Simulation summary

Calculations on Nd5As4O12Cl3 in P2/c with r2SCAN yield an electrons per atom (filled shells, Nd 5d) of 1.2, a band centre from the valence band top (filled shells, Nd 5d) of -3.25 eV, an electrons per atom (filled shells, As 4s) of 1.3, a band centre from the valence band top (filled shells, As 4s) of -6.90 eV, an electrons per atom (filled shells, As 4p) of 1.7 and a band centre from the valence band top (filled shells, As 4p) of -3.74 eV.
Calculations on Mn2Pt5Ga in Pbam with r2SCAN yield an electrons per atom (filled shells, Ga 4p) of 2.4 and a band centre from the Fermi level (filled shells, Ga 4p) of -4.52 eV.
With r2SCAN+rVV10, we obtain for KAgZnS2 in Cmme an electrons per atom (filled shells, S 3p) of 5.2 and a band centre from the valence band top (filled shells, S 3p) of -2.65 eV.
With r2SCAN+rVV10, we obtain for CsSrTaS4 in P2_1/m an electrons per atom (filled shells, Cs 5p) of 6.0, a band centre from the valence band top (filled shells, Cs 5p) of -7.17 eV, an electrons per atom (filled shells, Ta 5d) of 3.7, an electrons per atom (filled shells, S 3p) of 4.8 and a band centre from the valence band top (filled shells, S 3p) of -1.55 eV.
Calculations on Zr3Cu4Ge6 in I4/mmm with r2SCAN yield an electrons per atom (filled shells, Zr 4d) of 3.2, a band centre from the Fermi level (filled shells, Zr 4d) of -2.45 eV, an electrons per atom (filled shells, Cu 3d) of 9.7, a band centre from the Fermi level (filled shells, Cu 3d) of -3.76 eV, an electrons per atom (filled shells, Ge 4s) of 1.4 and a band centre from the Fermi level (filled shells, Ge 4s) of -9.20 eV.
Calculations on RbK2H3 in P-3m1 with r2SCAN yield an electrons per atom (filled shells, Rb 4p) of 6.0, a band centre from the valence band top (filled shells, Rb 4p) of -10.44 eV, an electrons per atom (filled shells, K 3p) of 6.0, a band centre from the valence band top (filled shells, K 3p) of -12.97 eV, an electrons per atom (filled shells, H 1s) of 1.6 and a band centre from the valence band top (filled shells, H 1s) of -0.38 eV.
With r2SCAN, we obtain for Y2Cu4Zn3Al in P-4m2 an electrons per atom (filled shells, Y 4d) of 2.3, a band centre from the Fermi level (filled shells, Y 4d) of -2.19 eV, an electrons per atom (filled shells, Cu 3d) of 9.8, a band centre from the Fermi level (filled shells, Cu 3d) of -3.24 eV, an electrons per atom (filled shells, Zn 3d) of 9.9 and a band centre from the Fermi level (filled shells, Zn 3d) of -7.39 eV.
With r2SCAN+rVV10, we obtain for C14H16MgN2O12 in P-1 an electrons per atom (filled shells, O 2p) of 4.7 and a band centre from the valence band top (filled shells, O 2p) of -3.37 eV.